Simulation summary

Q: What does LAK on r²SCAN geometries give for an O atom (bonded to 3 In and 1 Zn; to 3 In and 2 Zn without the defect; 3.23 Å from the defect) at an O vacancy holding two H (charge +2; as one H on metal and a hydroxyl; the missing O was bonded to 1 In and 3 Zn; nearest metals Zn at 1.9 Å, Zn at 2.0 Å, Zn at 2.4 Å, In at 2.6 Å and Ga at 3.1 Å) in amorphous In-Ga-Zn-O (In:Ga:Zn = 1:1:4) (remark: such values missed their lab check; a learned potential made the glass)?
A: The ¹⁷O NMR quadrupolar coupling parameter C_Q is -0.84 MHz.

Task: estimate the r2SCAN result for an O atom (bonded to 2 In and 3 Zn at 1.96 to 2.37 Å) in amorphous In-Ga-Zn-O (In:Ga:Zn = 5:1:3) (defect-free, quenched sample 2) (remark: such values missed their lab check; a learned potential made the glass).
Answer: ¹⁷O NMR quadrupolar coupling parameter C_Q 1.33 MHz and η (EFG) 0.82

Q: What does HSE06 on r²SCAN geometries give for an O atom (bonded to 3 In and 1 Zn at 1.97 to 2.33 Å) in amorphous In-Ga-Zn-O (In:Ga:Zn = 1:1:2) (defect-free, quenched sample 4) (remark: such values missed their lab check; a learned potential made the glass)?
A: The ¹⁷O NMR quadrupolar coupling parameter C_Q is 1.89 MHz.

Q: What does HSE06 on r²SCAN geometries give for an O atom (neighbours In at 2.08 Å (which has 5 O), In at 2.20 Å (5 O), In at 2.26 Å (6 O), Zn at 2.43 Å (5 O); 2.67 Å from the defect) at interstitial H (charge -1; as H on metal; nearest metals In at 1.8 Å, Zn at 1.9 Å, Ga at 2.7 Å, In at 2.9 Å and In at 3.3 Å) in amorphous In-Ga-Zn-O (In:Ga:Zn = 3:1:1) (remark: such values missed their lab check; a learned potential made the glass; usually not the lowest form at this charge)?
A: The ¹⁷O NMR quadrupolar coupling parameter C_Q is -3.93 MHz and the η (EFG) is 0.75.

Q: What does r2SCAN give for an O atom (bonded to 2 Ga and 1 Zn at 1.83 to 1.96 Å) in amorphous InGaZnO4 (defect-free, quenched sample 8) (remark: such values missed their lab check; a learned potential made the glass)?
A: The ¹⁷O NMR quadrupolar coupling parameter C_Q is 4.55 MHz and the η (EFG) is 0.49.

Task: estimate the r2SCAN result for an O atom (bonded to 1 In, 1 Ga and 1 Zn; to 1 In and 2 Ga without the defect; 3.18 Å from the defect) at an O vacancy holding one H (charge +1; as H on metal; the missing O was bonded to 2 In, 1 Ga and 1 Zn; nearest metals In at 1.8 Å, Zn at 2.2 Å, Ga at 2.2 Å, In at 2.5 Å and Zn at 3.4 Å) in amorphous In-Ga-Zn oxide (In:Ga:Zn = 1:3:6) (remark: such values missed their lab check; a learned potential made the glass; includes a lasting rearrangement of the glass).
Answer: ¹⁷O NMR quadrupolar coupling parameter C_Q 3.69 MHz and η (EFG) 0.64

Task: estimate the HSE06 on r²SCAN geometries result for an O atom (bonded to 3 Ga; 2.89 Å from the defect) at an O vacancy (charge 0; the missing O was bonded to 3 Ga; nearest metals Ga at 1.4 Å, Ga at 1.5 Å, Ga at 2.3 Å, Ga at 3.2 Å and Ga at 3.6 Å) in amorphous Ga2O3 (remark: such values missed their lab check; a learned potential made the glass).
Answer: ¹⁷O NMR quadrupolar coupling parameter C_Q 4.05 MHz

Q: What does r²SCAN with semicore states give for an O atom (bonded to 2 In, 1 Ga and 1 Zn at 2.02 to 2.20 Å) in amorphous In-Ga-Zn-O (In:Ga:Zn = 2:2:1) (defect-free, quenched sample 7) (remark: such values missed their lab check; a learned potential made the glass)?
A: The ¹⁷O NMR quadrupolar coupling parameter C_Q is 2.90 MHz.